Computed values

| formula | case | functional | remark | result |
|---|---|---|---|---|
| 1:1 reaction of aqueous [MoO₄]²⁻ with dissolved C₆H₆O₃ yielding [MoO₃(C₆H₅O₃)(OH)]²⁻ | ligand, in any protonation state: maltolate | PBE0-D3(BJ)/SMD//B3LYP-D4 with 12 explicit outer waters | not checked against measurements, and ωB97M-V/SMD's mean absolute error on binding constants is 2.5 log units | log K at 25 °C -3.6 |
| the aqueous equilibrium [Hf(C5H7O2)(OH)3(H2O)] + C5H8O2 ⇌ [Hf(C5H7O2)2(OH)2(H2O)] + H2O | ligand, in any protonation state: acetylacetonate | ωB97M-V/SMD//B3LYP-D4 with 12 explicit outer waters | not checked against measurements, and ωB97M-V/SMD's mean absolute error on binding constants is 2.5 log units | log K at 25 °C 6.0; standard reaction free energy ΔG° at 25 °C -34.2 kJ mol⁻¹ |